TiSi2 (space group Fddd), with a the shortest axis and c the longest by PBEsol + defect scattering theory (remark: not checked against measurements; this defect holds the excess only above a site fraction of about 3e-14 at 400 °C) → off-stoichiometry residual resistivity coefficient per at.% Si excess, for Si atoms occupying Ti sites at low defect concentration 23.1 μΩ cm